{"compound": "Sc3SbAs2Se3Te6", "system": "2D sheet", "method": "PW91", "remark": "doubtful: it includes the strain energy of another functional's geometry", "mixing energy relative to isostructural ScSbSeTe2 and ScAsSeTe2 sheets [meV atom⁻¹]": -0.989}